Computed values

RPBE run on Ru (space group Fm-3m), sheared along [1-10] on (111), cell otherwise free to relax (remark: not checked against measurements; in r2SCAN an instability sets in before the peak) finished: engineering shear strain γm corresponding to the stress maximum = 21 %
rev-vdW-DF2 run on incoming H atom adsorbed on Rh(211) with 5.6 CO per nm² already on the surface, supercell area of 1.07 nm² finished: closest H(ads)–Rh(surf) contact = 1.75 angstrom
HSE06 hybrid DFT run on Ge, N–N defect pair (N_Ge–N_Ge), at the measured lattice, charge 0, D3d symmetry, local vibrational mode: the 2nd highest of 3, shared by the defect's N and N, 2-fold degenerate (remark: the cell may be too small) finished: harmonic mode frequency ω (64-site supercell, Brillouin zone sampled at one point) = 600 cm⁻¹
HSE06 on r2SCAN geometries run on amorphous multicomponent oxide with In, Ga and Zn cations in a mole ratio of 3:1:1, Ga atom (bonded to 4 O; 2.91 Å from the defect) at an O vacancy holding one H (charge +1; as H on metal; the missing O was bonded to 3 In and 1 Zn; nearest metals In at 2.1 Å, In at 2.2 Å, Zn at 2.2 Å, In at 2.4 Å and Ga at 2.9 Å) (remark: such values missed their lab check; a learned potential made the glass) finished: C_Q(⁷¹Ga) = -13.8 MHz